## Zn4SeS3 [P-43m], interstitial H, an ordered alloy
DD-RSH-CAM results
nearest-neighbour distance dNN of H (neighbour: S), charge +1: 1.34 Å
nearest-neighbour distance dNN of H (neighbour: Zn), charge -1: 1.90 Å